Computed values

Q: What does r²SCAN give for Hf6Rh5Zn (Immm)?
A: The Hf 5d partial density of states at the Fermi level per eV per Hf atom is 0.75, the Rh 4d partial density of states at the Fermi level per eV per Rh atom is 0.59 and the Zn 3d partial density of states at the Fermi level per eV per Zn atom is 0.018.

Task: estimate the r²SCAN result for Ca$_4$LaGa$_5$ (P4/mmm, No. 123).
Answer: Ca 3d partial density of states at the Fermi level per eV per Ca atom 0.30, La 5d partial density of states at the Fermi level per eV per La atom 0.82, La 4f partial density of states at the Fermi level per eV per La atom 0.11, Ga 4s partial density of states at the Fermi level per eV per Ga atom 0.039 and Ga 4p partial density of states at the Fermi level per eV per Ga atom 0.50

Q: What does r²SCAN give for Mn$_4$Co$_8$GeSi$_3$ (R$\bar{3}$m, No. 166)?
A: The Mn 3d partial density of states at the Fermi level per eV per Mn atom is 0.32, the Co 3d partial density of states at the Fermi level per eV per Co atom is 0.25, the Ge 4s partial density of states at the Fermi level per eV per Ge atom is 0.021, the Ge 4p partial density of states at the Fermi level per eV per Ge atom is 0.15 and the Si 3p partial density of states at the Fermi level per eV per Si atom is 0.15.

Q: What does r²SCAN give for CoPd$_2$Sn$_4$ (R$\bar{3}$m, No. 166)?
A: The Co 3d partial density of states at the Fermi level per eV per Co atom is 1.11, the Pd 4d partial density of states at the Fermi level per eV per Pd atom is 0.20, the Sn 5s partial density of states at the Fermi level per eV per Sn atom is 0.057 and the Sn 5p partial density of states at the Fermi level per eV per Sn atom is 0.27.

Q: What does r²SCAN give for La$_4$AuGeN (Cmcm, No. 63)?
A: The La 5d partial density of states at the Fermi level per eV per La atom is 0.22, the La 4f partial density of states at the Fermi level per eV per La atom is 0.016, the Au 5d partial density of states at the Fermi level per eV per Au atom is 0.028, the Ge 4s partial density of states at the Fermi level per eV per Ge atom is 0.002, the Ge 4p partial density of states at the Fermi level per eV per Ge atom is 0.039 and the N 2p partial density of states at the Fermi level per eV per N atom is 0.014.

Task: estimate the r²SCAN result for YCoGa$_4$ (Cmcm, No. 63).
Answer: Y 4d partial density of states at the Fermi level per eV per Y atom 0.33, Co 3d partial density of states at the Fermi level per eV per Co atom 0.61, Ga 4s partial density of states at the Fermi level per eV per Ga atom 0.043 and Ga 4p partial density of states at the Fermi level per eV per Ga atom 0.18

Task: estimate the r²SCAN result for Mo$_2$AsS$_2$ (P2$_1$/m, No. 11).
Answer: Mo 4d partial density of states at the Fermi level per eV per Mo atom 0.55, As 4s partial density of states at the Fermi level per eV per As atom 0.007, As 4p partial density of states at the Fermi level per eV per As atom 0.22 and S 3p partial density of states at the Fermi level per eV per S atom 0.10

Task: estimate the r²SCAN result for Y$_2$Cr$_4$Co$_3$C$_3$ (C2/c, No. 15).
Answer: Y 4d partial density of states at the Fermi level per eV per Y atom 0.21, Cr 3d partial density of states at the Fermi level per eV per Cr atom 0.90, Co 3d partial density of states at the Fermi level per eV per Co atom 0.54 and C 2p partial density of states at the Fermi level per eV per C atom 0.091

Q: What does r²SCAN give for RhZn$_2$ (Fddd, No. 70)?
A: The Rh 4d partial density of states at the Fermi level per eV per Rh atom is 0.54 and the Zn 3d partial density of states at the Fermi level per eV per Zn atom is 0.013.

Q: What does r²SCAN give for Sr$_3$Zn$_2$Sn$_3$ (Cmcm, No. 63)?
A: The Sr 4d partial density of states at the Fermi level per eV per Sr atom is 0.086, the Zn 3d partial density of states at the Fermi level per eV per Zn atom is 0.002, the Sn 5s partial density of states at the Fermi level per eV per Sn atom is 0.011 and the Sn 5p partial density of states at the Fermi level per eV per Sn atom is 0.068.

Task: estimate the r²SCAN result for Ho$_2$CuGe$_6$ (Amm2, No. 38).
Answer: Ho 5d partial density of states at the Fermi level per eV per Ho atom 0.29, Cu 3d partial density of states at the Fermi level per eV per Cu atom 0.067, Ge 4s partial density of states at the Fermi level per eV per Ge atom 0.025 and Ge 4p partial density of states at the Fermi level per eV per Ge atom 0.17

Q: What does r²SCAN give for Pt2CuAg (R-3m)?
A: The Pt 5d partial density of states at the Fermi level per eV per Pt atom is 0.51, the Cu 3d partial density of states at the Fermi level per eV per Cu atom is 0.13 and the Ag 4d partial density of states at the Fermi level per eV per Ag atom is 0.034.